DFT results

aqueous [Zr(H3SiO4)(OH)2(H2O)3]⁺, distorted octahedral, singlet, ligand bound by 1 O, protonated at O ×3; ligand, in any protonation state: silicate
functional: ωB97M-V/SMD//B3LYP-D4 with no outer waters
Zr IAO atomic charge: 1.75 e
H₃SiO₄ ligand charge (IAO): -0.45 e
average IAO charge per water ligand: 0.17 e
mean IAO fragment charge per hydroxido ligand: -0.41 e
charge of the most positive hydrogen atom in the intrinsic atomic orbital basis: 0.446 e